Calculated properties

* V2Tc2Si in I4/mmm, #139, (110) slab: DFT-r2SCAN E_vac − EF 4.74 eV
* Fe6Al2C in Fm-3m, #225, (111) slab: DFT-r2SCAN E_vac − EF 4.68 eV
* RhIrP in P4/nmm, #129, (101) slab: DFT-r2SCAN E_vac − EF 4.84 eV
* HoPt in Pnma, (210) surface: DFT-r2SCAN E_vac − EF 3.45 eV
* iron trigallide in P4_2/mnm, #136, (111) slab, NM calculation: DFT-r2SCAN E_vac − EF 4.32 eV
* Mo3Se4 in R-3, #148, (10-11) slab: DFT-r2SCAN E_vac − EF 5.30 eV
* Mn2Os3Si in I4/mmm, (101) surface: DFT-r2SCAN E_vac − EF 4.50 eV
* CuInPb2 in P4/nmm, #129, (103) slab: DFT-r2SCAN E_vac − EF 3.88 eV
* ScNiAl in Pnma, #62, (101) slab, NM calculation: DFT-r2SCAN E_vac − EF 3.48 eV
* Ti2BN in I4_1/amd, #141, (110) slab: DFT-r2SCAN E_vac − EF 3.59 eV
* ScTi2N2 in R-3m, #166, (01-15) slab: DFT-r2SCAN E_vac − EF 3.45 eV
* Sc5Si2Sb2 in Cmce, #64, (100) slab: DFT-r2SCAN E_vac − EF 4.43 eV